Computed values

We ran SevenNet-l3i5 (machine-learned potential) on In2 P1 Sb1 (P3m1, #156) and found that its volume is 32 A^3/atom.
When Mo2 N3 Zr1 (P6₃/mmc, #194) is calculated with PET-MAD-S 1.6 (machine-learned potential), the volume is 11 A^3/atom.